{"compound": "lacunar spinel V4GaS8", "space_group": "F-43m, cubic", "system": "(001)-oriented surface, 14.4 Å film", "method": "r²SCAN", "total magnetic moment per atom [μ_B/atom]": 0.38}
{"compound": "MgZnSSe", "space_group": "P3m1", "system": "(11-20) surface, 10.0 Å film", "method": "WC", "remark": "doubtful: it includes the strain energy of another functional's geometry", "surface formation energy [J/m^2]": 0.50}
{"compound": "Al2 La1 O6 Y1", "space_group": "R32, rhombohedral", "system": "Zr dopant on an Y site (Zr_Y), 1 in 4", "method": "PBE", "length of lattice vector a [Å]": 5.351, "lattice parameter c [Å]": 13.03, "average distance from the impurity site to the 3 nearest atoms [Å]": 2.197, "ΔV/V (per-atom volumes) [%]": -0.202}
{"compound": "ordered BiSbSe1.5Te1.5", "space_group": "Cm, monoclinic", "system": "neutral Te self-interstitial (Te_i), 30-atom cell", "method": "PBE+D3(BJ)", "theoretical ε(lowest unoccupied) − ε(highest occupied) [eV]": 0.000}
{"compound": "Bi1 P12 Pb1", "space_group": "P-1, triclinic", "method": "rev-vdW-DF2", "volume per atom [Å³/atom]": 20.6}
{"compound": "ordered Sn0.5Ge0.5S0.75Te0.25", "space_group": "Pm, monoclinic", "method": "LDA", "shear modulus (VRH average) [GPa]": 25.08, "VRH Young's modulus [GPa]": 62.28, "maximum phonon frequency at Γ (simulation cell) [cm-1]": 299.1, "Poisson's ratio (Voigt–Reuss–Hill average)": 0.242}
{"compound": "Cd2 Mn1 S3", "space_group": "Imm2, orthorhombic", "system": "(010)-oriented surface, 6.0 Å film", "method": "PBEsol", "total magnetic moment per atom [μ_B/atom]": 0.83}
{"compound": "ordered W0.5Mo0.5O2", "space_group": "Cm, monoclinic", "system": "2D slab, 1 layer", "method": "HSEsol", "EA [eV]": 5.53}
{"compound": "In1 N3 Zr2", "space_group": "Immm, orthorhombic", "method": "PBE", "density of states within about 0.4 eV of the Fermi energy [states/eV per atom]": 0.332, "Drude ħω_p (rms average over x, y and z) [eV]": 4.702, "orientationally averaged ρλ figure of merit [10⁻¹⁶ Ω m²]": 14.36, "formation energy referenced to the Fm-3m phases of ZrN and InN [meV/atom]": 169.1}
{"compound": "HfCl4", "space_group": "P2/c", "method": "PBE+D3(BJ)", "bulk modulus K [GPa]": 11}
{"compound": "cubic lithium sulphide", "measured": "formation enthalpy = -441.4 kJ/mol (298.15 K)", "method": "PBE", "enthalpy of formation [eV per atom]": -1.35}
{"compound": "B1 Pt2", "space_group": "P63/mmc, hexagonal", "system": "(10-10)-oriented surface, 7.6 Å film", "method": "PBE", "surface formation energy [J/m^2]": 1.15}